A surface Hf atom (bonded to 4 O and 2 F, and to O of the adsorbate; 1.0 Å below the adsorbate-free surface's top heavy atom) beside intact adsorbed HCOOH on fluorine-terminated m-HfO₂(001) with a bridging F density of 7.6 nm⁻² (θ = 0.95 nm⁻²) was studied in HSE06 ΔSCF on r2SCAN+rVV10 geometries (remark: its lab check passed, but had no case like this; one of several forms of this termination; the surface is metastable, as it has a lower form; less sure for a transition metal in a compound), where its core-level Hf 4f7/2 binding-energy shift (relative to the substrate's own line) equals 0.36 eV.